DFT results

We ran rev-vdW-DF2 on the NbBr₅ adsorbate on the Si termination of NbSi₂(10-12) with an existing CH₃ adlayer (6.5 CH₃ nm⁻²) (simulation cell of 1.53 nm² in the surface plane) (remark: the surface itself rearranges; includes a transfer of charge that depends on the cell, and is probably overstated; it may split as it lands; may include a further rebuilding of the surface) and found that its largest Nb-Br bond length inside the adsorbate is 2.53 Å.